Simulation summary

Bi substituting for W in WMo3N4 (P-3m1) (1 in 4) was studied in DFT (PBE), where its electronic density of states near the Fermi level (within about 0.4 eV) equals 0.413 states/eV per atom. Within DFT-LDA, a Ga-for-Sn substitution (GaSn) in ordered Sn$_{0.5}$Ge$_{0.5}$Se$_2$ (P$\bar{3}$m1) (1 out of 4) is found to have an electronic density of states near the Fermi level (within about 0.4 eV) of 0.394 states/eV per atom. A Li-for-Pd substitution (LiPd) (site 3 of 3) in Pd$_4$Ni$_2$Ge$_3$ (Amm2) (25% Li-doped) was studied in DFT (PBEsol), where its electronic density of states near the Fermi level (within about 0.4 eV) equals 0.224 states/eV per atom. BaMg4Si3 (P4/mmm) was studied in DFT-LDA, where its electronic density of states near the Fermi level (within about 0.4 eV) equals 0.191 states/eV per atom. Within DFT (PBE), a Ni-for-Si substitution (NiSi) in ordered PdGe$_{0.5}$Si$_{0.5}$ (Pmc2$_1$) (1 out of 8) is found to have an electronic density of states near the Fermi level (within about 0.4 eV) of 0.336 states/eV per atom. ordered PtGe$_{0.5}$Si$_{0.5}$ (Pmma) was studied in DFT (PBE), where its electronic density of states near the Fermi level (within about 0.4 eV) equals 0.179 states/eV per atom. Within DFT (PBE), NiRuSi$_4$ (P4/mmm) (remark: doubtful) is found to have an electronic density of states near the Fermi level (within about 0.4 eV) of 0.363 states/eV per atom. Within r²SCAN+D3(BJ), a S-for-Se substitution (SSe) (site 4 of 6) in HfTaSe$_3$Te (Pm) (1 out of 12) is found to have an electronic density of states near the Fermi level (within about 0.4 eV) of 0.398 states/eV per atom.